Calculated properties

| Compound | Space group | Method | Result | measured |
|---|---|---|---|---|
| beta-GaS | P6₃/mmc | HSE06+D3 | computed bandgap 2.5 eV | band gap = 2.5 eV |
| Ag2ScAlO4 | P2/m | TASK | computed bandgap 2.6 eV | - |
| AlS | I4/mmm | hybrid DFT (HSE06) | ρ_calc 2.846 g cm⁻³; average nearest-neighbor distance 2.332 Å; cell parameter a 3.628 Å; unit-cell edge length c 10.47 Å; mean distance d_avg of the 6 nearest atoms from the Al site 2.542 Å | - |
| Co₂MoTi₃Si₃ | Amm2 | DFT-PBEsol | formation energy -0.8 eV atom⁻¹ | - |